Ir (Fm-3m), cleavage through a sheet of Be on Ir sites in the (111) plane, 3.91 Be per nm² or 1 per 4 primitive cells of the plane, neutral cell, cut between atomic planes 2.22 Å apart / DFT-r2SCAN (remark: not checked against measurements) / change in the work of rigid separation from the pure host value, per beryllium atom: 0.27 eV / ideal cleavage strength (rigid separation): 42.1 GPa / relative change in peak traction with respect to the pure crystal: -0.9 %